DFT results

* BaV3O8 [C2/m, monoclinic], +2% biaxial strain in the (001) plane: PBEsol+DMFT largest long-lived d-shell local moment in the paramagnetic state 0.926 μB, largest instantaneous d-shell moment m_inst 1.530 μB